Relaxed structures from a DFT study of ZrCl4 adsorbed on bare amorphous HfO2

They can include metastable forms and reference structures, such as a clean host or a free molecule. Learned potentials proposed many of the starting structures, and made any amorphous part.

A slab (Cl4H6Hf28O59Zr), relaxed in r2SCAN+rVV10 with the first 49 atoms held:
98
Lattice="11.0452 0 0 -0.3012 10.8186 0 0 0 32" pbc="T T F"
H 3.936 6.808 5
O 4.146 7.473 5.655
H 0.503 1.544 6.021
H 2.618 3.776 6.006
O 1.034 0.885 6.479
O 1.971 3.436 6.627
H 6.892 8.544 6.691
O 1.544 9.102 6.869
O 9.528 8.735 7.066
Hf 3.057 7.979 7.209
H 4.377 10.627 7.22
O 2.018 6.307 7.3
O 4.565 9.685 7.311
O 6.901 8.257 7.61
Hf -0.088 9.996 7.559
O 10.165 4.413 7.75
Hf 2.333 1.742 7.914
O 4.261 1.958 7.916
Hf 1.026 4.792 7.981
H 6.879 6.044 7.958
O 9.872 0.572 8.287
O 6.962 5.309 8.578
O 7.571 2.533 8.751
Hf 8.725 8.243 8.782
O 1.72 0.124 8.932
Hf 5.617 9.168 9.042
O 1.548 3.061 9.13
Hf 8.717 4.309 9.109
O 3.958 7.954 9.117
Hf 5.618 2.347 9.356
O 9.403 6.454 9.389
O 10.53 9.066 9.431
O 5.564 0.263 9.567
Hf 8.797 1.012 9.78
O 7.66 9.826 9.836
O 0.983 5.385 9.872
O 5.046 4.194 9.951
O 6.887 7.56 9.973
O 9.74 2.813 10.215
Hf 6.206 5.764 10.69
O 1.466 8.172 10.661
Hf 0.733 10.249 10.7
Hf -0.152 6.857 10.828
Hf 0.517 3.438 10.92
O 7.726 4.499 10.956
O 4.279 2.079 11.061
O 6.846 1.814 11.203
Hf 3.387 7.977 11.179
O 5.192 9.052 11.168
O 9.923 0.181 11.275
O 0.969 1.486 11.328
O 4.155 6.13 11.319
O 2.818 10.202 11.521
Hf 5.199 0.308 11.636
O 10.343 5.074 11.641
Hf 3.989 3.96 11.752
Hf 7.41 8.706 11.761
O 9.42 8.069 11.882
O 2.016 4.093 12.182
O 6.766 6.89 12.425
O 5.749 4.419 12.643
O 6.7 10.433 12.59
Hf 7.44 3.118 12.652
O 0.44 9.877 12.703
Hf 10.715 1.033 12.987
O 0.507 6.88 13.035
O -0.076 3.107 13.197
O 3.058 8.123 13.24
O 8.72 1.659 13.403
O 4.485 0.253 13.514
O 3.784 2.9 13.578
Hf 10.401 5.146 13.629
Hf 2.323 10.146 13.64
O 8.399 4.692 13.684
O 1.587 1.196 13.947
Hf 10.23 8.566 13.897
Hf 1.896 3.215 14.05
O 7.938 8.662 13.977
O 6.272 2.478 14.212
Hf 7.57 6.509 14.218
O 3.493 5.356 14.281
Hf 7.645 10.773 14.303
Hf 2.127 6.764 14.442
O 9.678 10.485 14.373
O 9.563 6.743 14.651
Hf 5.084 4.19 14.781
O 0.981 4.931 14.823
O 1.11 8.815 14.871
Hf 4.916 1.129 15.278
O 6.279 5.69 15.365
O 6.58 0.17 15.68
O 2.967 10.588 15.666
O 4.452 2.874 16.116
Cl 2.682 7.297 16.762
Zr 1.42 9.847 16.774
Cl 0.794 1.281 16.882
Cl 10.156 8.846 16.924
Cl 2.253 9.761 18.968

A slab (Cl4H6Hf28O59Zr), relaxed in r2SCAN+rVV10 with the first 49 atoms held:
98
Lattice="11.0452 0 0 -0.3012 10.8186 0 0 0 32" pbc="T T F"
H 3.936 6.808 5
O 4.146 7.473 5.655
H 0.503 1.544 6.021
H 2.618 3.776 6.006
O 1.034 0.885 6.479
O 1.971 3.436 6.627
H 6.892 8.544 6.691
O 1.544 9.102 6.869
O 9.528 8.735 7.066
Hf 3.057 7.979 7.209
H 4.377 10.627 7.22
O 2.018 6.307 7.3
O 4.565 9.685 7.311
O 6.901 8.257 7.61
Hf -0.088 9.996 7.559
O 10.165 4.413 7.75
Hf 2.333 1.742 7.914
O 4.261 1.958 7.916
Hf 1.026 4.792 7.981
H 6.879 6.044 7.958
O 9.872 0.572 8.287
O 6.962 5.309 8.578
O 7.571 2.533 8.751
Hf 8.725 8.243 8.782
O 1.72 0.124 8.932
Hf 5.617 9.168 9.042
O 1.548 3.061 9.13
Hf 8.717 4.309 9.109
O 3.958 7.954 9.117
Hf 5.618 2.347 9.356
O 9.403 6.454 9.389
O 10.53 9.066 9.431
O 5.564 0.263 9.567
Hf 8.797 1.012 9.78
O 7.66 9.826 9.836
O 0.983 5.385 9.872
O 5.046 4.194 9.951
O 6.887 7.56 9.973
O 9.74 2.813 10.215
Hf 6.206 5.764 10.69
O 1.466 8.172 10.661
Hf 0.733 10.249 10.7
Hf -0.152 6.857 10.828
Hf 0.517 3.438 10.92
O 7.726 4.499 10.956
O 4.279 2.079 11.061
O 6.846 1.814 11.203
Hf 3.387 7.977 11.179
O 5.192 9.052 11.168
O 9.914 0.159 11.285
O 0.951 1.474 11.335
O 4.153 6.13 11.332
O 2.813 10.213 11.524
Hf 5.186 0.316 11.645
O 10.324 5.06 11.619
Hf 7.377 8.715 11.748
Hf 3.973 3.948 11.787
O 9.403 8.069 11.847
O 2.021 4.081 12.176
O 6.761 6.895 12.42
Hf 7.457 3.121 12.628
O 6.679 10.438 12.591
O 5.757 4.419 12.657
O 0.454 9.844 12.701
Hf 10.715 1.026 12.991
O 0.486 6.901 12.961
O 10.954 3.103 13.235
O 3.033 8.152 13.234
O 8.736 1.653 13.394
O 4.454 0.291 13.516
Hf 10.399 5.148 13.598
Hf 2.327 10.158 13.641
O 3.766 2.941 13.723
O 8.399 4.708 13.693
Hf 10.215 8.554 13.774
O 7.951 8.669 13.936
O 1.549 1.129 13.951
O 6.292 2.435 14.13
Hf 1.846 3.149 14.201
Hf 7.593 6.531 14.205
Hf 7.651 10.787 14.282
O 3.58 5.47 14.361
Hf 2.109 6.75 14.414
O 9.683 10.446 14.393
O 0.987 5.03 14.737
O 9.593 6.786 14.666
Hf 5.141 4.251 14.799
O 1.087 8.714 14.962
Hf 4.99 1.224 15.275
O 6.32 5.766 15.387
O 6.597 0.167 15.665
O 3.008 10.595 15.672
O 4.857 2.939 16.222
Cl 1.753 2.724 16.556
Zr 1.844 9.535 16.828
Cl 2.64 7.107 16.86
Cl 10.731 10.258 17.456
Cl 3.036 9.808 18.851
